Computed values

formula	system	method	remark	preferred charge state in the p-type limit (Fermi level at the GaN VBM) [e]	stable charge q at the GaN conduction-band edge Fermi level position [e]
Ga dangling bond with N_3 back-bonding and an added S, near the Si3N4/GaN interface on the polar faces	Ga-face GaN(0001)/Si3N4, interface no. 1, 0.6 Å on the GaN side	TASK	one site in one model; shallow levels aren't counted; a lower structure may be missing; the passivant also bonds to other atoms; its rebonding leaves an atom further out short of a bond	2	-1
O_i at the SiO2/GaN interface for both polarities of GaN	0.2 Å into the GaN from interface 1, the Ga face, (0001), of GaN against SiO2, bonded to 2 Ga + 1 N at charge +2, bonded to 3 Ga at charge -2	TASK	one site in one model; shallow levels aren't counted	0.00	-2